amorphous indium zinc oxide (In:Zn = 1:3 in atomic ratio) with interstitial oxygen, site whose q = 0 optimized structure is a peroxide, cation distances 1.95 Å (Zn) and 2.21 Å (In) for one O, 1.95 and 2.06 Å (both Zn) for the other by HSE06 (relaxed in HSE06) (remark: a learned potential made the glass; not checked against measurements, and a related check on crystals missed; the RPA puts such levels lower in energy; one site in one model; includes a lasting rearrangement of the glass) → charge-state transition level (0/-2) under the CBM 0.34 eV
amorphous In-Ga-Zn oxide (In:Ga:Zn = 3:1:1), Ga atom (bonded to 4 O; to 5 O without the defect; 2.52 Å from the defect) at interstitial H (charge -1; as a hydroxyl; nearest metals Zn at 2.5 Å, Ga at 2.5 Å, Zn at 2.5 Å, In at 2.6 Å and In at 2.8 Å) by r²SCAN (remark: such values missed their lab check; a learned potential made the glass; it may ionize in a larger cell; metals trap two of the electrons, and in HSE06 such forms are almost never as stable as charge +1; includes a lasting rearrangement of the glass) → quadrupole interaction constant C_Q of the ⁷¹Ga nucleus 21.6 MHz, η (EFG) 0.56
amorphous Ta2O5 with 4.7 OH per nm², H2O adsorbed on a full inhibitor layer of (dimethylamino)trimethylsilane (bound by SiMe3(NMe2) + H* → SiC3H9* + C2H7N; 3.9 per nm²), 1.27 nm² cell by optB88-vdW//r2SCAN+rVV10 (remark: r2SCAN+rVV10 missed its lab check on layers' densities and losses; one patch of a glass that a learned potential made; the slab has a lower form) → molecular adsorption energy (negative if bound) -0.74 eV
an isolated pair of neutral P and Sc atoms, lowest electronic state found, spin-unrestricted by scalar-relativistic r2SCAN → S² expectation value at an internuclear distance of 0.15 Å 2.02, S² expectation value at an internuclear distance of 0.2 Å 2.03, S² expectation value at an internuclear distance of 0.25 Å 2.02, S² expectation value at an internuclear distance of 0.3 Å 2.02, S² expectation value at an internuclear distance of 0.35 Å 2.00, S² expectation value at an internuclear distance of 0.4 Å 2.00
single Cu adatom on one pseudomorphic layer of Ta grown on Mo(110) by r2SCAN+rVV10 (remark: this method missed its lab check on metal adatoms; the added element's arrangement is assumed) → adatom adsorption energy E_ads (gas-phase atom as zero, negative if bound) -4.017 eV
GeSi₃ (P4̄m2, no. 115), Co substitutional on Si, ordered alloy, Wyckoff position 1c coordinated by 4 Si atoms at 2.36 Å on average by r²SCAN (remark: this charge state isn't settled) → nearest-neighbour Co–Si distance, charge state -1 2.18 Å, Δr(Co) from the lattice site, q = -1 0.27 Å
loss of one O atom from adsorbed HCHO to the surface, forming CH₂* and O*, on Si-terminated Mo₃Si(110) by RPBE//rev-vdW-DF2 (remark: not checked against measurements) → energy of reaction with all species adsorbed separately -0.68 eV
(314̄4) twin–matrix interface in WC-type WC by PBEsol (remark: not checked against measurements) → separation energy 4.91 J m⁻²